According to harmonic transition-state theory on optB88-vdW//rev-vdW-DF2, the step Al(N,N'-dimethylacetamidinate)I2* → AlI2* + N,N'-dimethylacetamidinate* on Al-terminated NiAl(100) (Me-amd: N,N'-dimethylacetamidinate) (remark: the same calculation in rev-vdW-DF2 missed its lab check on barriers; an adsorbate has partly split; the surface itself rearranges; only an estimate, as no saddle converged; further bonds break past the saddle) has a common logarithm of the rate constant of the back reaction in s⁻¹ per site, at 300 °C and unit coverages of 3.5. According to harmonic transition-state theory on RPBE//rev-vdW-DF2, the Al(C2H5)3F + RuF4 → Al(C2H5)2F + Ru(C2H5)F4 reaction with all species adsorbed on Al/Ru-terminated RuAl(110) (remark: the barrier may be far too high, as the path may not begin at the reactant's lowest pose; the path's real top is probably higher; only an estimate, as no saddle converged; further bonds break past the saddle) has a common logarithm of the rate constant of the back reaction in s⁻¹ per site, at 300 °C and unit coverages of -10.0. According to harmonic transition-state theory on RPBE//rev-vdW-DF2, the SiH2I2* → SiHI2* + H* step on Si-terminated NiSi2(111) at a CH2CHCH2 precoverage of 5.2 nm⁻² (1.15 nm² of surface per periodic cell) (remark: the surface itself rearranges; the layer rearranges into a higher form than its reference, and a lower one may exist; the layer has a lower arrangement that the search missed; the search may have missed a lower arrangement of the layer; the barrier may be too low, as DFT didn't follow the whole path) has a common logarithm of the rate constant of the back reaction in s⁻¹ per site, at 300 °C and unit coverages of 8.6. At the harmonic transition-state theory on rev-vdW-DF2 level, the reaction Si3H8* + I* → SiH3SiH2SiH2* + HI* on Si-terminated hexagonal MoSi2(10-11) (remark: this method missed its lab check on barriers; a bond is so stretched that an adsorbate may be little more than its pieces; the surface itself rearranges; the barrier may be too low, as DFT didn't follow the whole path) shows a common logarithm of the rate constant of the back reaction in s⁻¹ per site, at 300 °C and unit coverages of 5.4. According to harmonic transition-state theory on r²SCAN+rVV10//rev-vdW-DF2, the reaction CHC* → CH* + C* on Si-terminated HfSi(210) (axes b < c < a) (remark: the same calculation in rev-vdW-DF2 missed its lab check on barriers; the surface itself rearranges) has a common logarithm of the rate constant of the back reaction in s⁻¹ per site, at 300 °C and unit coverages of 0.6. According to harmonic transition-state theory on r²SCAN+rVV10//rev-vdW-DF2, the reaction HN(CH3)2* → N(CH3)2* + H* on Al-terminated γ-TiAl(110) precovered with 8.8 C per nm² (1.37 nm² of surface per periodic cell) (remark: the same calculation in rev-vdW-DF2 missed its lab check on clean surfaces' barriers; the surface itself rearranges; the layer rearranges into a lower form than its reference; an adsorbed state may be short-lived; the layer has a lower arrangement that the search missed; counts from the reactant's rearranged layer; may include a further rebuilding of the surface; the layer is metastable; the slab's lower magnetic state isn't used) has a common logarithm of the rate constant of the back reaction in s⁻¹ per site, at 300 °C and unit coverages of 1.4. At the harmonic transition-state theory on RPBE//rev-vdW-DF2 level, SiH3CH3* → SiH2CH3* + H* on F-precovered, Si-terminated Mo3Si(110) (17.7 F/nm²) (1.35 nm² of surface per periodic cell) (remark: the surface itself rearranges; the layer rearranges into a higher form than its reference, and a lower one may exist; an adsorbed state may be short-lived) shows a common logarithm of the rate constant of the back reaction in s⁻¹ per site, at 300 °C and unit coverages of 2.2. According to harmonic transition-state theory on optB88-vdW//rev-vdW-DF2, the surface step AlH(CH3)2I* → AlH(CH3)I* + CH3* on aluminum/copper-terminated θ-CuAl2(101) (remark: the same calculation in rev-vdW-DF2 missed its lab check on barriers; the surface itself rearranges; the barrier may be far too high, as the path may not begin at the reactant's lowest pose) has a common logarithm of the rate constant of the back reaction in s⁻¹ per site, at 300 °C and unit coverages of 4.6.